Simulation summary

With r²SCAN, we obtain for the (101) surface of Sm2HfN3 in P21/m (remark: on (101), N next to Hf, H to Hf, N and Sm, at a higher saddle than the lowest, with the bond at 1.31 Å) a r2SCAN transition-state energy for NH3 dissociation of -0.22 eV.